Computed values

formula & space group & case & method & remark & surface formation energy [J/m2] \\
\hline
Cs$_{2}$TlP$_{7}$ & Cm, No. 8 & (111) surface & r2SCAN+rVV10 & perhaps lowered by a distortion & 0.3 \\
CuAu2TaTe4 & P-42c & (001) surface & DFT (r2SCAN) & - & 0.3 \\
Fe$_{14}$CoAl & Cmmm, No. 65 & (001) surface & DFT (r2SCAN) & - & 2.4 \\
GePoO4 & I41/a & (100) surface & DFT (r2SCAN) & - & 0.8 \\
Zr$_{3}$BeB$_{5}$ & P$\bar{6}$m2, No. 187 & (10$\bar{1}$2) surface & DFT (r2SCAN) & - & 3.1 \\
Y$_{8}$Pt$_{8}$O$_{27}$ & C2, No. 5 & (111) surface & DFT (r2SCAN) & may be polar & 1.5 \\
α-CF4 & C2/c & (201) surface & r2SCAN+rVV10 & - & 0.1 \\
Ra$_{2}$ZrTiO$_{6}$ & Fm$\bar{3}$m, No. 225 & (211) surface & DFT (r2SCAN) & - & 1.0 \\
ScAsS & P4/nmm, No. 129 & (110) surface & DFT (r2SCAN) & - & 0.6 \\
BiScO$_{4}$ & P2/c, No. 13 & (100) surface & DFT (r2SCAN) & - & 1.1 \\
BaW$_{6}$Br$_{11}$Cl$_{3}$ & R3, No. 146 & (01$\bar{1}$5) surface & DFT (r2SCAN) & - & 0.2 \\
spinel zinc rhodium oxide & - & (111) surface & DFT (r2SCAN) & may be polar & 1.8 \\
NaBaBr$_{3}$ & Pnma, No. 62 & (001) surface & DFT (r2SCAN) & - & 0.3 \\
Cs$_{2}$GeCl$_{2}$F$_{2}$ & Pnma, No. 62 & (001) surface & r2SCAN+rVV10 & - & 0.3 \\
TaMo3 & P4/nmm & (104) surface & DFT (r2SCAN) & - & 3.0 \\
GeOsSe & Pmn2$_{1}$, No. 31 & (011) surface & r2SCAN+rVV10 & may be polar & 1.7 \\